According to SCAN, intermetallic Ti4TaRu3Al2 (P4mm) has a DOS within ~0.2 eV of EF of 0.914 states/eV per atom.
At the HSE06 level, Y2IrCuC (yttrium iridium copper carbide) (P4/mmm) shows a DOS within ~0.2 eV of EF of 0.285 states/eV per atom, a GH of 67.14 GPa, an aggregate Young's modulus Y (VRH) of 170.4 GPa, a C11 of 222.8 GPa, a C12 of 33.04 GPa and a C13 of 47.09 GPa.
At the PBEsol level, CuNiO2 (C2/m) (+1% biaxial strain in the (001) plane, other dimensions held) shows a DOS within ~0.2 eV of EF of 0.308 states/eV per atom, a Fermi velocity averaged over the Fermi surface of 2.431 10⁵ m/s, a spin polarization near EF of 83.46 %, a maximum atom-resolved spin moment of 1.115 μB, an E(ε) − E(0) of 2.310 meV per atom and a mean in-plane normal stress in the tension-positive convention of 3.886 GPa.
At the PBEsol level, AlB3P2As2 (P3m1) shows a DOS within ~0.2 eV of EF of 0.216 states/eV per atom.
According to HSE06, intermetallic NbRh (P4/mmm) has a DOS within ~0.2 eV of EF of 0.686 states/eV per atom and a Fermi velocity averaged over the Fermi surface of 7.193 10⁵ m/s.
At the HSE12 level, intermetallic MgTiZn2 (Fm-3m) shows a DOS within ~0.2 eV of EF of 0.360 states/eV per atom, a Fermi velocity averaged over the Fermi surface of 5.205 10⁵ m/s, a GH of 49.35 GPa, an aggregate Young's modulus Y (VRH) of 124.6 GPa, a C11 of 126.1 GPa and a C12 of 68.00 GPa.
At the PBEsol level, intermetallic Au2Al (P2_1/m) shows a DOS within ~0.2 eV of EF of 0.219 states/eV per atom.
According to r²SCAN+SOC, intermetallic NiPt3 (Pm-3m) (constrained to the TaPt3 lattice) has a DOS within ~0.2 eV of EF of 1.411 states/eV per atom, a maximum atom-resolved spin moment of 1.072 μB and a highest atom-resolved orbital moment mL in absolute value of 0.093 μB.
According to r²SCAN+SOC, intermetallic LaRh2Zn3 (P6/mmm) has a DOS within ~0.2 eV of EF of 0.469 states/eV per atom.
At the r²SCAN+SOC level, Ti2AuB2 (Cmmm) shows a DOS within ~0.2 eV of EF of 0.353 states/eV per atom.
According to WC, intermetallic NbNi2Al (P6_3/mmc) has a DOS within ~0.2 eV of EF of 0.605 states/eV per atom.
According to rVV10, HfZrPtSe6 (hafnium zirconium platinum selenide) (P3m1) has a DOS within ~0.2 eV of EF of 0.099 states/eV per atom, a GH of 24.34 GPa, an aggregate Young's modulus Y (VRH) of 60.43 GPa, a C11 of 118.9 GPa, a C12 of 30.19 GPa and a C13 of 15.79 GPa.